{"formula": "hexagonal TbAuSn", "sg": "P6_3mc", "case": "Au-197 Moessbauer spectrometry", "xc": "DFT-r2SCAN", "quadrupole splitting (Au) [mm/s]": 0.40, "field gradient Vzz (Au) [×10²¹ V/m²]": 3.77, "field gradient's asymmetry (Au)": 0.00}
{"formula": "trigonal FeAuSn2", "sg": "P-3m1", "case": "Au-197 Moessbauer spectrometry", "xc": "DFT-r2SCAN", "quadrupole splitting (Au) [mm/s]": -2.31, "field gradient Vzz (Au) [×10²¹ V/m²]": -21.7, "field gradient's asymmetry (Au)": 0.10}
{"formula": "monoclinic C6H5HgN5S2", "sg": "C2/c", "xc": "r²SCAN+rVV10", "field gradient Vzz (Hg) [×10²¹ V/m²]": -35.2, "field gradient's asymmetry (Hg)": 0.81, "quadrupole coupling size (Hg) [MHz]": 329, "highest NQR line (Hg) [MHz]": 181}
{"formula": "CsKMoBr6", "sg": "P312", "xc": "r²SCAN+SOC", "magnetic anisotropy constant [MJ/m³]": -2.48, "magnetic anisotropy energy [meV per magnetic atom]": -5.6}
{"formula": "rhombohedral Nb2Mn3Pt", "sg": "R-3m", "xc": "r²SCAN+SOC", "orbital moments (spins along [0.50 1 −0.17], Nb) [μB]": -0.004, "orbital moments (spins along [0.50 1 −0.17], Mn) [μB]": 0.024}
{"formula": "tetragonal ordered BeTe0.6Se0.4", "sg": "I-4m2", "case": "point defect Te_{i}, growth conditions giving the lowest defect formation energy", "xc": "r²SCAN with HSE06 band edges", "formation energy with Fermi level in mid gap [eV]": 3.47}
{"formula": "La12Co6Bi", "sg": "Im-3", "xc": "DFT-r2SCAN", "mean spins by Hirshfeld partitioning (Co) [μB]": 0.76}
{"formula": "SiTe2", "sg": "I-42d", "xc": "r²SCAN+rVV10", "rms displacement along one axis at 298 K (Si) [Å]": 0.114, "rms displacement along one axis at 298 K (Te) [Å]": 0.127}
{"formula": "monoclinic ordered Sr1.25Ca0.75Si", "sg": "Pm", "case": "free carriers (electrons)", "xc": "r²SCAN+SOC", "remark": "The undoped crystal's own electrons and holes change the coefficient by 10 μV/K or more up to 10¹⁹ per cm³ at 900 K, and the second set's often at heavier doping and lower temperature too. Those values hang on the gap, and on giving electrons and holes the same relaxation time. r2SCAN usually makes a gap too narrow. HSE06 gives these bands a gap of 0.84 eV", "highest power factor over relaxation time (with a coefficient of at least 100 microvolt per K, 900 K) [×10¹⁰ W/(m K² s)]": 31}
{"formula": "tetragonal HfRu2IrB", "sg": "P4/mmm", "xc": "DFT-r2SCAN", "highest NQR line (Ru) [MHz]": 13.9, "field gradient Vzz (Ir) [×10²¹ V/m²]": -16.3, "field gradient's asymmetry (Ir)": 0.00, "quadrupole coupling size (Ir) [MHz]": 321, "highest NQR line (Ir) [MHz]": 160}
{"formula": "monoclinic Ca6N3Se", "sg": "P2_1/m", "xc": "DFT-r2SCAN", "mean electron mass [m_e]": 1.60}
{"formula": "monoclinic Pd6AuSb2", "sg": "C2/m", "case": "Au-197 Moessbauer spectrometry", "xc": "DFT-r2SCAN", "quadrupole splitting (Au) [mm/s]": 1.18, "field gradient Vzz (Au) [×10²¹ V/m²]": 9.92, "field gradient's asymmetry (Au)": 0.88}
{"formula": "alpha-PbO2-type magnesium difluoride", "case": "point defect Cl_{F}", "xc": "r²SCAN with HSE06 band edges", "transition level above valence band (+2/+1) [eV]": 0.66}
{"formula": "orthorhombic CuNiSnS4", "sg": "Imma", "xc": "r²SCAN+SOC", "orbital moments (spins along c, Cu) [μB]": 0.014, "orbital moments (spins along c, Ni) [μB]": 0.061, "orbital moments (spins along b, Cu) [μB]": 0.014}
{"formula": "orthorhombic La4AsS2", "sg": "Cmcm", "xc": "r²SCAN+rVV10", "net moment [μB/atom]": 0.00}
{"formula": "trigonal Sc7Hf2", "sg": "P-31m", "xc": "DFT-r2SCAN", "field gradient Vzz (Hf) [×10²¹ V/m²]": 5.28, "field gradient's asymmetry (Hf)": 0.00, "quadrupole coupling size (Hf) [MHz]": 430, "highest NQR line (Hf) [MHz]": 92.2}